## reaction Ta((CH3)3CN)(N(CH3)2)N* + H* → Ta((CH3)3CN)N* + HN(CH3)2* on N-terminated ε-TaN(10-11)
harmonic transition-state theory on rev-vdW-DF2 results
remark: this method missed its lab check on barriers; the saddle is only one stage's, and another may be higher; DFT didn't follow the whole path
200 °C forward rate constant per site at unit coverages, log10(k/s⁻¹): -12.7
300 °C forward rate constant per site at unit coverages, log10(k/s⁻¹): -8.0
400 °C forward rate constant per site at unit coverages, log10(k/s⁻¹): -4.7
base-10 logarithm of the per-site reverse rate constant in s⁻¹ at 300 °C and unit coverages: 1.7

## the reaction cyclo[CCHCHCHCH]* → CHCHCHCHC* on Si-terminated Mo5Si3(110)
harmonic transition-state theory on rev-vdW-DF2 results
remark: this method missed its lab check on barriers
log10 of the forward rate constant in s⁻¹ at 200 °C: 2.8
log10 of the forward rate constant in s⁻¹ at 300 °C: 4.5
log10 of the forward rate constant in s⁻¹ at 400 °C: 5.8
log₁₀ of the backward rate constant k$_{b}$ (s⁻¹) at 300 °C: 4.7

## reaction Zr(CH3NCH2)(N(CH3)2)2(Cp)* → Zr(N(CH3)2)2(Cp)* + CH3NCH2* on Al-terminated D023-ZrAl3(110)
harmonic transition-state theory on RPBE//rev-vdW-DF2 results
log10 of the forward rate constant in s⁻¹ at 200 °C: 3.2
log10 of the forward rate constant in s⁻¹ at 300 °C: 4.8
log10 of the forward rate constant in s⁻¹ at 400 °C: 5.8
base-10 logarithm of the per-site reverse rate constant in s⁻¹ at 300 °C and unit coverages: -0.1

## the reaction Ir(acac)(CO)2* → Ir(CH3C(O)CC(CH3)O)(CO)2* + H* on Ir(211) precovered with 2.2 Si per nm², 1.82 nm² cell, acac: acetylacetonate
harmonic transition-state theory on optB88-vdW//rev-vdW-DF2 results
remark: the same calculation in rev-vdW-DF2 missed its lab check on clean surfaces' barriers; may be too fast, as any rise to the separated fragments isn't counted
log10 of the forward rate constant in s⁻¹ at 200 °C: 8.3
log10 of the forward rate constant in s⁻¹ at 300 °C: 9.5
log10 of the forward rate constant in s⁻¹ at 400 °C: 10.3
log10 of the probability of reaction per surface impingement from the gas at 300 °C: 0.0

## reaction Ru(CH2CHCH2)2(cod)* → Ru(CH2CHCH2)(CH2CCH2)(cod)* + H* on Ru(0001) precovered with 7.5 CO per nm², 1.59 nm² cell, cod: 1,5-cyclooctadiene
harmonic transition-state theory on r2SCAN+rVV10//rev-vdW-DF2 results
remark: the same calculation in rev-vdW-DF2 missed its lab check on clean surfaces' barriers; may be too fast, as any rise to the separated fragments isn't counted
log10 of the forward rate constant in s⁻¹ at 200 °C: 8.2
log10 of the forward rate constant in s⁻¹ at 300 °C: 9.1
log10 of the forward rate constant in s⁻¹ at 400 °C: 9.7

## reaction Al(N(CH3)2)2(iPr-amd)* → Al(N(CH3)2)(iPr-amd)* + N(CH3)2* on Al/Cu-terminated θ-CuAl2(101), iPr-amd: N,N'-diisopropylacetamidinate
harmonic transition-state theory on r2SCAN+rVV10//rev-vdW-DF2 results
remark: the same calculation in rev-vdW-DF2 missed its lab check on barriers
log10 of the forward rate constant in s⁻¹ at 200 °C: 11.9
log10 of the forward rate constant in s⁻¹ at 300 °C: 12.1
log10 of the forward rate constant in s⁻¹ at 400 °C: 12.2
base-10 logarithm of the per-site reverse rate constant in s⁻¹ at 300 °C and unit coverages: 3.0
log10 of the probability of reaction per surface impingement from the gas at 300 °C: 0.0

## the reaction CH2N* → CH2* + N* on Al/Ru-terminated RuAl(110)
harmonic transition-state theory on RPBE//rev-vdW-DF2 results
log10 of the forward rate constant in s⁻¹ at 200 °C: -3.5
log10 of the forward rate constant in s⁻¹ at 300 °C: -0.5
log10 of the forward rate constant in s⁻¹ at 400 °C: 1.6
base-10 logarithm of the per-site reverse rate constant in s⁻¹ at 300 °C and unit coverages: -1.8

## reaction of adsorbed cyclo[CCHCHCHCHCH] with adsorbed O to adsorbed cyclo[CCCHCHCHCH] and OH on Rh(100)
harmonic transition-state theory on RPBE//rev-vdW-DF2 results
200 °C forward rate constant per site at unit coverages, log10(k/s⁻¹): 4.0
300 °C forward rate constant per site at unit coverages, log10(k/s⁻¹): 5.5
400 °C forward rate constant per site at unit coverages, log10(k/s⁻¹): 6.6
base-10 logarithm of the per-site reverse rate constant in s⁻¹ at 300 °C and unit coverages: 2.6

## decomposition of SiHCl$_{3}$* to SiHCl$_{2}$* + Cl* over silicon-terminated tetragonal MoSi$_{2}$(112) with preadsorbed bromine (6.5 atoms/nm²), cell cross-section 1.24 nm^2
harmonic transition-state theory on RPBE//rev-vdW-DF2 results
remark: the surface itself rearranges; the layer rearranges into a lower form than its reference; the layer has a lower arrangement that the search missed; the barrier may be too high, as the path starts above the reactants' lowest state; counts from the reactant's rearranged layer; the top may be too high, as its layer is in a higher form than the reactant's; the reactant is unbound in this method, so this means little
log10 of the forward rate constant in s⁻¹ at 200 °C: -27.0
log10 of the forward rate constant in s⁻¹ at 300 °C: -20.3
log10 of the forward rate constant in s⁻¹ at 400 °C: -15.6

## reaction CH4* → CH3* + H* on Ni-terminated δ-Ni2Si(100) (axes b < a < c) precovered with 7.6 CH3 per nm², cell cross-section 1.05 nm^2
harmonic transition-state theory on optB88-vdW//rev-vdW-DF2 results
remark: the same calculation in rev-vdW-DF2 missed its lab check on clean surfaces' barriers; the layer rearranges into a higher form than its reference, and a lower one may exist; the search may have missed a lower arrangement of the layer
log10 of the forward rate constant in s⁻¹ at 200 °C: -9.3
log10 of the forward rate constant in s⁻¹ at 300 °C: -5.9
log10 of the forward rate constant in s⁻¹ at 400 °C: -3.5
base-10 logarithm of the per-site reverse rate constant in s⁻¹ at 300 °C and unit coverages: 11.4
log10 of the reactive sticking probability at 300 °C, assuming no blocking by the layer: -17.3

## surface step Al(CH$_{3}$)$_{3}$(ads) → Al(CH$_{3}$)$_{2}$(ads) + CH$_{3}$(ads) on Al/Ni-terminated NiAl(110) with a preadsorbed PF$_{3}$ coverage of 3.2 nm⁻², cell cross-section 0.94 nm^2
harmonic transition-state theory on optB88-vdW//rev-vdW-DF2 results
remark: the same calculation in rev-vdW-DF2 missed its lab check on clean surfaces' barriers; it may split as it lands
log10 of the forward rate constant in s⁻¹ at 200 °C: 11.0
log10 of the forward rate constant in s⁻¹ at 300 °C: 11.2
log10 of the forward rate constant in s⁻¹ at 400 °C: 11.5

## the reaction Co(iPr-dad)2* → Co(CH3CH(CH3)NCHCNCH(CH3)CH3)(iPr-dad)* + H* on Si-terminated CoSi2(111) precovered with 5.4 Cl per nm², 1.49 nm² cell, iPr-dad: 1,4-diisopropyl-1,4-diazabutadiene
harmonic transition-state theory on r2SCAN+rVV10//rev-vdW-DF2 results
remark: the same calculation in rev-vdW-DF2 missed its lab check on clean surfaces' barriers; the barrier may be too high, as the path starts above the reactants' lowest state; may be too fast, as any rise to the separated fragments isn't counted
log10 of the forward rate constant in s⁻¹ at 200 °C: 7.1
log10 of the forward rate constant in s⁻¹ at 300 °C: 8.2
log10 of the forward rate constant in s⁻¹ at 400 °C: 9.0

## dissociation of adsorbed MoO$_{2}$Cl$_{2}$ into adsorbed MoOCl$_{2}$ and O on CH$_{3}$-precovered Mo(110) (3.6 CH$_{3}$ per nm²), cell cross-section 1.12 nm^2
harmonic transition-state theory on optB88-vdW//rev-vdW-DF2 results
remark: the same calculation in rev-vdW-DF2 missed its lab check on clean surfaces' barriers; may be too fast, as any rise to the separated fragments isn't counted
log10 of the forward rate constant in s⁻¹ at 200 °C: 11.2
log10 of the forward rate constant in s⁻¹ at 300 °C: 11.5
log10 of the forward rate constant in s⁻¹ at 400 °C: 11.6
log10 of the reactive sticking probability at 300 °C, assuming no blocking by the layer: 0.0

## step Si$_{2}$H$_{6}$* + Cl* -> SiH$_{3}$SiH$_{2}$* + HCl* over Ni/Si-terminated NiSi(010), axes b < a < c
harmonic transition-state theory on rev-vdW-DF2 results
remark: this method missed its lab check on barriers; an adsorbate has partly split; the barrier may be far too high, as the path may not begin at the reactant's lowest pose
200 °C forward rate constant per site at unit coverages, log10(k/s⁻¹): 0.4
300 °C forward rate constant per site at unit coverages, log10(k/s⁻¹): 2.6
400 °C forward rate constant per site at unit coverages, log10(k/s⁻¹): 4.2

## CH$_{3}$OH* dissociation to CH$_{3}$O* and H* on C54-phase TiSi$_{2}$(131) with mixed Si/Ti termination (indexed with a < b < c)
harmonic transition-state theory on optB88-vdW//rev-vdW-DF2 results
remark: the same calculation in rev-vdW-DF2 missed its lab check on barriers
log10 of the forward rate constant in s⁻¹ at 200 °C: 10.0
log10 of the forward rate constant in s⁻¹ at 300 °C: 10.6
log10 of the forward rate constant in s⁻¹ at 400 °C: 10.9
base-10 logarithm of the per-site reverse rate constant in s⁻¹ at 300 °C and unit coverages: 2.1
log10 of the probability of reaction per surface impingement from the gas at 300 °C: 0.0

## reaction Cu(CH3C(O)CHC(CH2)O)(P(CH3)3)* → Cu(P(CH3)3)* + CH3C(O)CHC(CH2)O* on Al/Cu-terminated η2-CuAl(001) (axes b < c < a)
harmonic transition-state theory on rev-vdW-DF2 results
remark: this method missed its lab check on barriers; a bond is so stretched that an adsorbate may be little more than its pieces
log10 of the forward rate constant in s⁻¹ at 200 °C: 10.8
log10 of the forward rate constant in s⁻¹ at 300 °C: 11.1
log10 of the forward rate constant in s⁻¹ at 400 °C: 11.3

## SiH$_{3}$N(CH$_{3}$)$_{2}$(ads) → SiH$_{2}$N(CH$_{3}$)$_{2}$(ads) + H(ads) on Si-terminated IrSi(011), axes b < a < c, at an Si precoverage of 7.6 nm⁻², cell cross-section 1.57 nm^2
harmonic transition-state theory on rev-vdW-DF2 results
remark: this method missed its lab check on clean surfaces' barriers; may be too fast, as any rise to the separated fragments isn't counted
log10 of the forward rate constant in s⁻¹ at 200 °C: 9.7
log10 of the forward rate constant in s⁻¹ at 300 °C: 10.1
log10 of the forward rate constant in s⁻¹ at 400 °C: 10.3
log10 of the probability of reaction per surface impingement from the gas at 300 °C: -0.2

## SiHCl$_{3}$* dissociation to SiCl$_{3}$* and H* on the Co/Si-terminated CoSi(100) surface at a preadsorbed PF$_{3}$ coverage of 4.3 nm⁻², cell cross-section 1.17 nm^2
harmonic transition-state theory on optB88-vdW//rev-vdW-DF2 results
remark: the same calculation in rev-vdW-DF2 missed its lab check on clean surfaces' barriers; an adsorbed state may be short-lived; may be too fast, as any rise to the separated fragments isn't counted
log10 of the forward rate constant in s⁻¹ at 200 °C: 9.1
log10 of the forward rate constant in s⁻¹ at 300 °C: 9.6
log10 of the forward rate constant in s⁻¹ at 400 °C: 9.9

## the reaction Si2Cl6* → 2 SiCl3* on Si-terminated Mo3Si(110) precovered with 5.9 Br per nm², 1.35 nm² cell
harmonic transition-state theory on RPBE//rev-vdW-DF2 results
remark: the layer rearranges into a higher form than its reference, and a lower one may exist; a lower path may have been missed; may be too fast, as any rise to the separated fragments isn't counted; further bonds break past the saddle; the reactant is unbound in this method, so this means little
log10 of the forward rate constant in s⁻¹ at 200 °C: -28.4
log10 of the forward rate constant in s⁻¹ at 300 °C: -21.3
log10 of the forward rate constant in s⁻¹ at 400 °C: -16.3

## the reaction Si3H8* → SiH3SiH2SiH2* + H* on Si-terminated MnP-type RhSi(011) (axes b < a < c)
harmonic transition-state theory on r2SCAN+rVV10//rev-vdW-DF2 results
remark: the same calculation in rev-vdW-DF2 missed its lab check on barriers; it probably has a faster way to split
log10 of the forward rate constant in s⁻¹ at 200 °C: 12.9
log10 of the forward rate constant in s⁻¹ at 300 °C: 12.9
log10 of the forward rate constant in s⁻¹ at 400 °C: 12.9
base-10 logarithm of the per-site reverse rate constant in s⁻¹ at 300 °C and unit coverages: 2.5

## reaction Ni(CH2CHCH2)(Cp)* → Ni(Cp)* + CH2CHCH2* on Si-terminated NiSi2(111) precovered with 5.2 CH2CHCH2 per nm², cell cross-section 1.15 nm^2
harmonic transition-state theory on RPBE//rev-vdW-DF2 results
remark: the surface itself rearranges; the layer rearranges into a lower form than its reference; the barrier may be too high, as the path starts above the reactants' lowest state; counts from the reactant's rearranged layer; the top may be too high, as its layer is in a higher form than the reactant's; the search may have missed a lower arrangement of the layer; the path may rise further; a lower path may have been missed; only an estimate, as no saddle converged; may be too fast, as any rise to the separated fragments isn't counted; the reactant is unbound in this method, so this means little
log10 of the forward rate constant in s⁻¹ at 200 °C: -42.3
log10 of the forward rate constant in s⁻¹ at 300 °C: -33.0
log10 of the forward rate constant in s⁻¹ at 400 °C: -26.4

## the reaction HfCpNCl2* + H* → HfCpNCl* + HCl* on Hf/N-terminated HfN(100)
harmonic transition-state theory on rev-vdW-DF2 results
remark: this method missed its lab check on barriers; freeing the products takes more than this barrier; only an estimate, as no saddle converged; a reactant or product has no intact minimum
200 °C forward rate constant per site at unit coverages, log10(k/s⁻¹): -9.5
300 °C forward rate constant per site at unit coverages, log10(k/s⁻¹): -5.7
400 °C forward rate constant per site at unit coverages, log10(k/s⁻¹): -3.0

## SiH$_{2}$I$_{2}$* → SiH$_{2}$I* + I* step on Si-terminated TaSi$_{2}$(10$\bar{1}$2) at a CH$_{3}$ precoverage of 7.9 nm⁻², cell cross-section 1.53 nm^2
harmonic transition-state theory on r2SCAN+rVV10//rev-vdW-DF2 results
remark: the same calculation in rev-vdW-DF2 missed its lab check on clean surfaces' barriers; the surface itself rearranges; an adsorbed state may be short-lived; it may split as it lands; the layer has a lower arrangement that the search missed; a lower path, on which other bonds change too, may exist; the barrier may be too low, as DFT didn't follow the whole path
log10 of the forward rate constant in s⁻¹ at 200 °C: -11.0
log10 of the forward rate constant in s⁻¹ at 300 °C: -6.9
log10 of the forward rate constant in s⁻¹ at 400 °C: -4.1

## elementary step SiH$_{3}$N(CH$_{3}$)$_{2}$* → N(CH$_{3}$)$_{2}$* + SiH$_{3}$* on Ti$_{5}$Si$_{3}$(0001) with mixed Si/Ti termination
harmonic transition-state theory on rev-vdW-DF2 results
remark: this method missed its lab check on barriers; the program warned about an electronic state; it probably has a faster way to split
log10 of the forward rate constant in s⁻¹ at 200 °C: 7.1
log10 of the forward rate constant in s⁻¹ at 300 °C: 8.2
log10 of the forward rate constant in s⁻¹ at 400 °C: 9.0
base-10 logarithm of the per-site reverse rate constant in s⁻¹ at 300 °C and unit coverages: 3.3
log10 of the probability of reaction per surface impingement from the gas at 300 °C: 0.0